Simulation summary

AgReO4 (silver perrhenate) (No. 152) (compare: structure) was studied in RPBE, where its electronic band gap from the Hammer–Hansen–Nørskov (RPBE) functional equals 3.27 eV.
SrCu3Si (No. 129) (compare: elements) was studied in RPBE, where its electronic band gap from the Hammer–Hansen–Nørskov (RPBE) functional equals 0.00 eV.
B2 LuAu (compare: structure) was studied in RPBE, where its electronic band gap from the Hammer–Hansen–Nørskov (RPBE) functional equals 0.00 eV. When it is measured, the band gap is 0 eV (CsCl type, a metal, no gap).
Li2Mg2HgCd5 (No. 38) (compare: elements) was studied in RPBE, where its electronic band gap from the Hammer–Hansen–Nørskov (RPBE) functional equals 0.00 eV.
Within RPBE, Rb3NaPb4O6 (No. 146) (compare: mixture) is found to have an electronic band gap from the Hammer–Hansen–Nørskov (RPBE) functional of 2.02 eV.
Within RPBE, C15 YPt2 (compare: structure) is found to have an electronic band gap from the Hammer–Hansen–Nørskov (RPBE) functional of 0.00 eV. Measurements on it find a band gap of 0 eV (C15, a metal, no gap).
CaY2C6 (No. 12) (compare: mixture) was studied in RPBE, where its electronic band gap from the Hammer–Hansen–Nørskov (RPBE) functional equals 0.00 eV.
ErInTe2 (R-3m) (compare: elements) was studied in RPBE (remark: 4f levels left out), where its electronic band gap from the Hammer–Hansen–Nørskov (RPBE) functional equals 0.41 eV.